With HISS + transition-state theory with r²SCAN prefactors, we obtain for a-Ga-Zn-O (Ga:Zn = 1:5) containing an H_i defect (sample #7, 150 atoms) (remark: a learned potential made the glass; the activation energy is too high, to judge by measurements) an effective activation energy of defect diffusion, charge state +1, 100 to 400 °C of 1.51 eV and an Arrhenius pre-exponential of the diffusivity as log10(D_0 in cm²/s), q = +1, T = 100–400 °C of -1.0.
Calculations on an O vacancy in amorphous Ga-Zn oxide (Ga:Zn = 5:1) (174-atom sample no. 6) with HISS + transition-state theory with r²SCAN prefactors (remark: a learned potential made the glass; not checked against measurements) yield an effective activation energy of defect diffusion, charge state +2, 100 to 400 °C of 1.90 eV and an Arrhenius pre-exponential of the diffusivity as log10(D_0 in cm²/s), q = +2, T = 100–400 °C of -0.2.
With HSE06 + transition-state theory with r²SCAN prefactors, we obtain for a-In-Zn-O (In:Zn = 1:2) containing an H_i defect (sample #5, 156 atoms) (remark: a learned potential made the glass; the activation energy is too high, to judge by measurements) an effective activation energy of defect diffusion, charge state +1, 100 to 400 °C of 1.32 eV and an Arrhenius pre-exponential of the diffusivity as log10(D_0 in cm²/s), q = +1, T = 100–400 °C of -0.5.
With HISS + transition-state theory with r²SCAN prefactors, we obtain for O-vacancy defect in an a-In-Ga-O film composition of In:Ga = 1:5 (atomic) (sample #6, 180 atoms) (remark: a learned potential made the glass; not checked against measurements; corrected for the glass's own relaxation) an effective activation energy of defect diffusion, charge state +2, 100 to 400 °C of 1.93 eV and an Arrhenius pre-exponential of the diffusivity as log10(D_0 in cm²/s), q = +2, T = 100–400 °C of -1.1.